DFT results

We ran PET-OMat-S (machine-learned potential) on the As(Ni)× defect in nickeline (NiAs) (space group P6₃/mmc) (32-atom supercell, Ni-rich conditions) and found that its formation energy is 2.6 eV.

We ran rMS-RPBEl on the (100) surface of CaCoNiSi2 (space group I-4m2) (3.9 Å film) and found that its work function is 3.7 eV.

When a (112̄0)-oriented SnZrBr₆ surface (space group R3̄) (10.2-Å-thick slab) is calculated with rMS-RPBEl (remark: doubtful: it includes the strain energy of another functional's geometry), the surface energy is 0.0 J/m².

We ran PET-OMAD-S (machine-learned potential) on TaNbC2 (space group I41/amd) and found that its shear modulus (Hill average) is 142.2 GPa, its Young's modulus (Hill average) is 366.6 GPa, its elastic constant C11 is 602.2 GPa, its elastic constant C12 is 135.2 GPa, its elastic constant C13 is 133.1 GPa and its elastic constant C33 is 597.3 GPa.

We ran r2SCAN meta-GGA on the (001) surface of Pb2CdS3 (space group Cmcm) (11.7 Å film) and found that its surface energy is 0.2 J/m².

When Ta4Al3 (space group P6/mmm) is calculated with r²SCAN+SOC, the density of states within about 0.4 eV of the Fermi level is 0.689 states/eV per atom.

When Ni substituting for Ir in TiIrCo6 (space group P4/mmm) (1 in 4) is calculated with DFT (PBEsol), the density of states within about 0.4 eV of the Fermi level is 1.410 states/eV per atom, the spin polarisation near the Fermi level is -14.39 %, the net spin moment of the cell is 22.2 μB and the largest spin moment on one atom is 1.119 μB.

We ran HSE06 hybrid DFT on the V(Cl)× defect in Cs₂SrCdCl₆ (space group Fm3̄m) (30-atom supercell, referenced to the pure elements) (remark: doubtful: it includes the strain energy of another functional's geometry) and found that its formation energy is 3.7 eV.